[HSE06+BSE] PtSSe in C2/m, atomically thin sheet, 1 ML: EB of the lowest-lying direct exciton = 0.579 eV, optical gap (lowest bright exciton) = 1.774 eV
[OFR2] Ti₆ZnBi in Pm3̄, point defect Pb(Bi), on 1 of 4 sublattice sites (remark: doubtful: it includes the strain energy of another functional's geometry): ΔE_sub = 0.12 eV